DFT results

- CuMn2Pt (#22): HSE06 (remark: not the ground state) electronic density of states near the Fermi level (within about 0.4 eV) 0.271 states/eV per atom, near-E_F spin polarization -17.43 %, largest on-site spin moment 4.397 Bohr magnetons
- Hf4Fe, (100) film, about 12 Å thick, with Sc for the outermost Hf: HSE06 WF 3.43 eV
- Pb2S3Sn (#59), (110) facet, 11.7 Å thick film: TASK ionization potential 4.38 eV
- MgYNi2Si2 (P-3m1), (11-20) surface, 4.0 Å film: PBEsol surface energy 1.55 J/m^2
- NiSn4Sb5 (Fmmm): PBEsol mean atomic volume 26.1 Å3/atom
- CrOs5V6 (#71): HSE06 mean atomic volume 13.1 Å3/atom
- Al5NbTiW (#123), Re atom occupying a W lattice site, 1 in every 4 substituted: HISS electronic density of states near the Fermi level (within about 0.4 eV) 0.400 states/eV per atom
- AuCo2CuNiPt3 (#2): MACE-MPA-0 (machine-learned potential) formation enthalpy -0.03 eV/atom